Within r2SCAN, the (001) surface plane of Ca$_5$V$_3$O$_{12}$ in Pnma is found to have a surface energy per unit area of 0.74 J/m2.

The (100) surface plane of SiAsSe in C2/m was studied in r2SCAN+rVV10, where its surface energy per unit area equals 0.16 J/m2.

The (001) surface plane of Ti$_5$Sn in Cmmm was studied in r2SCAN, where its surface energy per unit area equals 1.75 J/m2.

The (11-1) surface of AsS2 in P21 was studied in r2SCAN+rVV10, where its surface energy per unit area equals 0.23 J/m2.

Within r2SCAN, the (211) surface plane of Sc$_4$FeAl$_3$ in Im-3m is found to have a surface energy per unit area of 1.60 J/m2.

a (100)-oriented Al₂CePd₂ surface in P4/nmm was studied in r2SCAN, where its surface energy per unit area equals 1.31 J/m2.

Within r2SCAN, the (110) surface plane of Tl$_2$HgSnS$_4$ in I-42m is found to have a surface energy per unit area of 0.12 J/m2.

The (110) surface plane of cubic perovskite strontium cobaltate was studied in r2SCAN, where its surface energy per unit area equals 0.95 J/m2.